[MACE-MPA-0 (machine-learned potential)] PdPtSe4 (P2_1/c, No. 14) (remark: doubtful: the cell and its end members may not have kept one structure): ΔE_mix vs. Pa-3 PdSe2 and Pa-3 PtSe2 = -3.100 meV/atom